Calculated properties

amorphous SiO2 with 4.1 OH per nm², reaction O-H* + O-WCl4* → (O)2WCl3* + HCl (later ligand exchange; following O-H* + WCl5 → O-WCl4* + HCl; the grafted W is bonded to one O and one OH of the surface), 1.45 nm² cell by rev-vdW-DF2//r²SCAN+rVV10 (remark: r2SCAN+rVV10 missed its lab check on barriers; a higher saddle may lie on the way; a lower path may exist; one patch of a glass that a learned potential made) -> energy barrier 0.64 eV, reverse activation barrier measured from the adsorbed final state 0.04 eV, overall energy barrier including desorption (largest rise from any state to a later one) 0.98 eV
Si(001)-(2×1):H at an in-plane strain of +1.5%, reaction PH3(g) + H* → PH2* + H2(g) (exchange with a surface group; the two bonds swap partners) at a surface Si atom, slab model with a 2.44 nm² lateral cell by HSE06-D3(BJ)//r²SCAN+rVV10 (remark: not checked against measurements) -> surface reaction barrier from the adsorbed reactant, E_act 2.19 eV, transition-state energy relative to the separated reactants 1.85 eV, reverse activation barrier measured from the adsorbed final state 2.25 eV, overall energy barrier including desorption (largest rise from any state to a later one) 2.19 eV